Simulation summary

Crystal; Symmetry; Case; Theory; Remark; Result
zincblende GaP; -; Zr_Ga center; DD-RSH-CAM; -; "nearest-neighbor Zr-P distance (charge state +1) 2.48 Å; Zr displacement from the ideal lattice site, charge state +1 0.17 Å; nearest-neighbor Zr-P distance (charge state 0) 2.48 Å; Zr displacement from the ideal lattice site, charge state 0 0.13 Å; nearest-neighbor Zr-P distance (charge state -1) 2.47 Å; Zr displacement from the ideal lattice site, charge state -1 0.02 Å"
amorphous InGaZnO4 of low density (4.75 g/cm³); -; "O atom (bonded to 2 Ga and 1 Zn; 2.87 Å from the defect) at interstitial H (charge -1; as a hydroxyl; nearest metals Zn at 2.4 Å, In at 2.7 Å, Ga at 3.0 Å, Zn at 3.4 Å and Zn at 4.0 Å)"; HSE06 on r²SCAN geometries; "such values missed their lab check; a learned potential made the glass; metals trap two of the electrons, and in HSE06 such forms are almost never as stable as charge +1; includes a lasting rearrangement of the glass"; ¹⁷O QCC (C_Q) 5.32 MHz
amorphous SiO2 with one OH group to six Si (modelled as Si36O75H6); -; reaction Si-O + H2O → Si-OH + H-O of one molecule with one Si-O bond, at one 1.62 Å bond picked as typical, with the attacked Si bonded to 4 O, and the leaving O to 2 Si at an angle of 142° to the bond; r²SCAN+rVV10; "barely checked against measurements; the glass is a bond-switching model; probably about 0.2 eV too low, to judge by coupled cluster on molecules"; "transition-state energy relative to the gas-phase molecule and pristine glass 1.14 eV; activation barrier ΔE‡ referenced to the molecule's most stable precursor state at the bond 1.88 eV"
α-cristobalite SiO2(101) with a surface fluorine density of 4.9 nm⁻²; -; etch step (*O)3SiF + ClF3(g) → (*O)2SiF2 + *OClF2 (ClF3 breaking the Si-O back bond), 1.63 nm² surface cell; HSE06-D3(BJ)//r²SCAN+rVV10 with a ωB97M-V cluster correction; "not checked against measurements; other bonds change too"; reaction energy from separated reactants to product 0.46 eV
clean Ru(0001); -; "reaction C4H10O3P* + H2O → BuPO3H2 + OH* at a full inhibitor layer of butylphosphonic acid (bound by BuPO3H2 → PC4H10O3* + ½ H2; 5.7 per nm²), 1.57 nm² supercell"; RPBE//r²SCAN+rVV10; "r2SCAN+rVV10 missed its lab check on layers' densities and losses; a higher saddle may lie on the way; a lower path may exist; includes a rearrangement of the surface"; E_a from the adsorbed state 2.48 eV
a-In–Ga–Zn–O with cation ratio In:Ga:Zn = 1:2:1; -; "O atom (neighbours In at 2.09 Å (which has 4 O), In at 2.11 Å (5 O), Zn at 2.16 Å (4 O), In at 2.25 Å (6 O); 3.73 Å from the defect) at an O vacancy holding one H (charge 0; as H on metal; the missing O was bonded to 1 In and 2 Zn; nearest metals Zn at 1.8 Å, Zn at 1.8 Å, In at 2.6 Å, Ga at 3.3 Å and Ga at 3.7 Å)"; DFT (r2SCAN); "not checked against measurements; a learned potential made the glass; this form is never the stable one in HSE06"; "one-third of the trace of the ¹⁷O hyperfine tensor -59.9 MHz; principal ¹⁷O HFCC (smallest in magnitude) -47.2 MHz; ¹⁷O hyperfine principal value (intermediate in magnitude) -47.4 MHz; principal value of A(¹⁷O) with the largest magnitude -85.0 MHz"
2H-AlN; -; Ge_Al center, charge 0, spin 1/2, about Cs symmetry, nucleus: N with 3 Al at 1.86 to 1.89 Å and 1 Ge at 2.00 Å, 2.0 Å from the atom with the most spin; PBEsol on HSE06 geometries; this charge is never the stable one; "¹⁴N Fermi contact hyperfine constant 69.8 MHz; ¹⁴N anisotropic hyperfine constant b (A∥ = a + 2b) 4.72 MHz; C_Q(¹⁴N) 1.54 MHz; site spin magnetisation (Voronoi-cell integration) 0.118 electrons"
gas-phase dissociative ionization e⁻ + HfEt(NMe2)3 → Hf(NMe2)3⁺ + C2H5 + 2 e⁻; -; -; PBE0-D3(BJ)//ωB97X-D3(BJ); not checked against measurements; thermochemical threshold E_th(0 K) 8.33 eV
one Fe atom on defect-free freestanding single-layer 1T-PtS2; -; at the energy maximum along the penetration reaction coordinate; r²SCAN+rVV10; -; sheet deformation energy 5.50 eV
Cu; Fm-3m; Ta-H pair (Ta on Cu's site and interstitial H), 108-site supercell, 1.98 Å apart, sharing 4 host neighbours, H beside 5 Cu; DFT (r2SCAN); -; minimum H-Cu distance 1.75 Å
surface reaction RhF6(ads) + BH2(ads) → RhF5(ads) + BH2F(ads) on Rh(111); -; -; rev-vdW-DF2; further bonds break past the saddle; "d(Rh–F) at the transition state for the bond being cleaved 2.07 Å; d_TS(F-B), forming bond 1.99 Å; abs(ν_imag) at the TS, rigid slab 268 1/cm; net charge on the adsorbate at the saddle point (Bader partitioning) -1.04 e; zero-point vibrational energy correction to the forward reaction barrier 0.01 eV"
trifluoroacetylacetone (enol) adsorbed on a free monolayer of MoS2; -; coverage 0.72 × 10¹⁴ cm⁻², molecular state; ωB97M-V//r²SCAN+rVV10; not checked against measurements; binding energy to the surface (negative if bound) -0.66 eV
wurtzite BeO alloyed with Zn at 41.7% of the cation sites; -; cell and ions relaxed to zero stress, single Be28Zn20O48 SQS cell; DFT (r2SCAN); not checked against measurements; longitudinal bulk acoustic wave velocity along the c axis, open circuit 8.56 km/s
substitutional Al on the Zr site in the TiN(111)/orthorhombic Hf0.5Zr0.5O2/TiN(111) stack with 5.6 extra O atoms per nm²; -; 6.3×10¹³ defects/cm² in orthorhombic Hf0.5Zr0.5O2, on a site with 6 O neighbors, 3.1 Å from the electrode's surface plane at interface 2; DFT (r2SCAN); "one site in one model; not checked against measurements"; defect formation energy, Fermi level at that of the electrode, fcc Al and hcp Zr references 0.69 eV
clean Mo(110); -; reaction HfI4 → HfI3* + I*, 1.12 nm² supercell; rev-vdW-DF2//r²SCAN+rVV10; "not checked against measurements; the path is probably at a poor site"; energy of the adsorbed products relative to the separated reactants, with surface annealing -4.87 eV
Ta in place of Ti at the 180° domain wall on (100) in tetragonal BaTiO3; -; with a and b clamped to SrTiO3, charge +1, defect at (0.5, 0.5, 0.5) of the non-polar parent's cell, one defect per 65 Å² of wall; r²SCAN+rVV10; "not checked against measurements; uncorrected for its images' field, which can attract the wall"; "E_b to the domain wall (positive if attractive) 0.006 eV; energy difference between the two domains (absolute value) 0.000 eV"